Calculated properties

Task: estimate the r²SCAN result for KZn₂Po₂ [#12].
Answer: formation energy from the elements -0.47 eV atom⁻¹

Q: What does PBEsol+DMFT at 600 K with a fixed double counting give for Ti₆Cr₆SnGe₅ [#174]?
A: The magnetic-ion share of the DMFT DOS at the gap edge where that share is smaller (0 if gapless or if a wide band sets the gap) is 0.00 %.

Task: estimate the G0W0 from HSE06 with spin-orbit coupling result for antiperovskite Ba3SnO [Pm-3m].
Answer: E_inv (G0W0, negative for inverted bands) -0.45 eV, G0W0 class margin 0.45 eV and lasting inversion energy from one-shot GW 0.00 eV

Task: estimate the r²SCAN result for Cu2MoO4(O2) [P2/c].
Answer: calculated smallest direct band-gap energy Eg,dir 0.86 eV

Task: estimate the r²SCAN result for Mg₃BeO₄ [#29].
Answer: magnetic moment 0.00 μ_B/atom

Q: What does r2SCAN+rVV10 give for CN2S2Cl2 [P21/m]?
A: The magnetic moment is 0.00 μ_B/atom.

Q: What does r²SCAN give for Mn₄Ir₂Pd₄Si [#107]?
A: The volume per atom is 14.5 Å³/atom.

Q: What does r²SCAN give for a (010) slab of low-temperature Li₃AsO₄?
A: The VBM depth below vacuum is 6.62 eV.